{"compound": "BaZnBi3", "space_group": "Pmn21, orthorhombic", "method": "r2SCAN+rVV10", "per-atom electron population of the occupied Bi(6p) states": 3.8, "occupied Bi 6p band center relative to the Fermi level [eV]": -2.62}
{"compound": "BaMgS2", "space_group": "Pnma, orthorhombic", "method": "r2SCAN+rVV10", "average partial charge on barium by Bader partitioning [e]": 1.49, "average partial charge on magnesium by Bader partitioning [e]": 1.67, "average partial charge on sulfur by Bader partitioning [e]": -1.58}
{"compound": "Sr3MgSn3", "space_group": "C2/m, monoclinic", "method": "r²SCAN", "C11 [GPa]": 58.2, "C12 [GPa]": 24.8, "C13 [GPa]": 19.0, "C22 [GPa]": 73.4, "C23 [GPa]": 16.3, "C33 [GPa]": 79.9}
{"compound": "Hf2ZrNiPd3As4", "space_group": "Pm, monoclinic", "method": "r²SCAN", "nearest-neighbour Ni–As distance [Å]": 2.38, "nearest-neighbour Pd–As distance [Å]": 2.49, "nearest-neighbour Hf–As distance [Å]": 2.66, "nearest-neighbour Zr–As distance [Å]": 2.72}
{"compound": "SrMn3Cr4O12", "space_group": "Im-3, cubic", "method": "r2SCAN+U", "K_0 [GPa]": 217}
{"compound": "Ba5Sr2Mg", "space_group": "Pmc21", "method": "r²SCAN", "nearest-neighbour Sr–Mg distance [Å]": 3.73, "nearest-neighbour Ba–Mg distance [Å]": 3.79, "nearest-neighbour Ba–Sr distance [Å]": 4.11, "shortest Ba–Ba bond length [Å]": 4.34}
{"compound": "RbMnP3O9", "space_group": "Pnma, orthorhombic", "method": "r2SCAN+U", "pressure derivative of the band gap [meV/GPa]": -63.8, "theoretical dE_g/d ln V [eV]": 2.37, "theoretical dE_g^dir/d ln V [eV]": 2.50, "logarithmic volume derivative of the magnetic moment": 0.00, "hydrostatic bulk modulus [GPa]": 37.2}
{"compound": "Li2EuHfF8", "space_group": "I-4, tetragonal", "method": "r²SCAN", "magnetic moment at the Eu site [μ_B]": 6.74}
{"compound": "MgCo2Ga2", "space_group": "P4/m", "method": "r²SCAN", "net magnetization [Bohr magnetons per atom]": 0.00}
{"compound": "Hf4IrCu", "space_group": "P4/mmm, tetragonal", "method": "r²SCAN", "mean atomic volume [Å^3/atom]": 18.7}
{"compound": "C20H20N4", "space_group": "P-1", "method": "r2SCAN+rVV10", "E above hull [meV/atom]": 204, "atomisation energy per atom [eV atom⁻¹]": 4.99, "density [g/cm^3]": 1.32}
{"compound": "ScAgSn", "space_group": "F-43m, cubic", "method": "r²SCAN", "theoretical E_g [eV]": 0.00}